Calculated properties

Within WC, PdScSn (P-62m, no. 189) (+1% uniaxial strain along [0001]) is found to have a N(E) within ~0.2 eV of E_F of 0.351 states/eV per atom.
CuMo2Ti (P4mm, no. 99) was studied in PBEsol+SOC, where its N(E) within ~0.2 eV of E_F equals 0.925 states/eV per atom and its Fermi velocity averaged over the Fermi surface equals 2.456 10⁵ m/s.
CaGa2Se2Te2 (Cccm, no. 66) was studied in PBEsol (remark: without LO-TO splitting), where its highest-frequency Γ mode without LO–TO splitting equals 262 cm⁻¹.
Br2ClCs4H (P2/m, no. 10) was studied in HSE06, where its calculated band gap equals 4.3 eV.
Within r2SCAN, Ca3MgMo4O16 (C2, no. 5) (+3% shear strain between [001] and [010]) (remark: doubtful: a label or description may not fit the structure that was computed) is found to have a longest Mo bond length in the first coordination shell of 2.247 Å.
Within PET-MAD-S 1.6 (machine-learned potential), C3Nb2Ti2 (C2/m, no. 12) is found to have a formation energy per atom of -0.9 eV/atom.
BiPd2Y (Pm-3m, no. 221) was studied in WC (remark: doubtful), where its N(E) within ~0.4 eV of E_F equals 0.370 states/eV per atom.
RbSScSe (R3m, no. 160) (on the lattice of KScSSe) was studied in DD-PBE0, where its calculated band gap equals 2.5 eV.
Within r2SCAN, Hf3Cr2In3 (Immm) (no spin) is found to have a N(E) within ~0.4 eV of E_F of 1.052 states/eV per atom.
Co11Ir (P-62m, no. 189) was studied in SevenNet-l3i5 (machine-learned potential), where its Hill shear modulus equals 74.20 GPa, its VRH Young's modulus equals 193.3 GPa, its elastic modulus C11 equals 271.2 GPa, its elastic modulus C12 equals 146.5 GPa, its elastic modulus C13 equals 71.55 GPa and its elastic modulus C33 equals 347.6 GPa.
Within MS1, Ag3Ni2Y3 (P-62m, no. 189) (+2% biaxial strain in the (0001) plane, other dimensions held) (remark: doubtful: the average over energy may be far from the value at the Fermi level itself, and can even change the other way) is found to have a N(E) within ~0.2 eV of E_F of 0.719 states/eV per atom.
VMo3B4 (Cmc21) (Cmc21 order with 40% unlike pairs) was studied in r2SCAN+SOC (remark: doubtful: it includes the strain energy of another functional's geometry), where its formation energy per atom equals -0.6 eV/atom.
Within HSE06, PbSnTe4Zn2 (Pmmm, no. 47) (remark: doubtful: the average over energy may be far from the value at the Fermi level itself, and can even change the other way) is found to have a N(E) within ~0.2 eV of E_F of 0.161 states/eV per atom.
Within r2SCAN, RbErS2 (R-3m) (at 6 GPa) is found to have a net magnetization of 0.8 μB per atom.
Within PBEsol, CdSnTe2 (P4/mmm) is found to have an atomic volume of 29 Å³ per atom.
Within r2SCAN, CaIrPtSn4Sr (Amm2, no. 38) (-0.5% biaxial strain in the (001) plane) is found to have a N(E) within ~0.2 eV of E_F of 0.372 states/eV per atom, an E_strained − E_unstrained of 0.611 meV atom⁻¹ and a half-trace of the in-plane stress tensor (compression negative) of -0.881 GPa.
Rh3Ru5 (P2/m, no. 10) (at 4 GPa) was studied in MACE-MPA-0 (machine-learned potential), where its atomic volume equals 14 Å³ per atom.
Ca2SbH (P4/nmm) was studied in PBEsol+SOC, where its calculated min. direct gap equals 1.054 eV.
CInOY (R-3m, no. 166) was studied in HSE06, where its calculated min. direct gap equals 1.240 eV.
Within r2SCAN+D3(BJ), ordered W0.5Mo0.5VSe4 (Cm, no. 8) is found to have an atomic volume of 20 Å³ per atom.
UCo2Ni2Pb (Imm2) was studied in PBEsol, where its mass density equals 13.38 g cm⁻³, its average distance from each atom to its closest neighbor equals 2.574 Å, its lattice constant a equals 4.844 Å, its cell parameter along the b axis equals 4.992 Å, its lattice parameter c equals 6.985 Å and its avg. NN distance at the Pb site (16 neighbors) equals 2.919 Å.
Within vdW-DF-cx, a sheet of ordered Sn0.5Ge0.5Te2 is found to have a WF of 5.1 eV.
Within r2SCAN, ReSnTe4 (C2/m, no. 12) is found to have a N(E) within ~0.2 eV of E_F of 0.488 states/eV per atom, a spin polarisation near the Fermi level of 12.01 % and a largest single-site spin moment (m_max) of 1.405 μ_B.
OTi2Zr2 (P4/mmm, no. 123) (on the lattice of Hf2Zr2O) was studied in HSE06, where its N(E) within ~0.2 eV of E_F equals 0.506 states/eV per atom.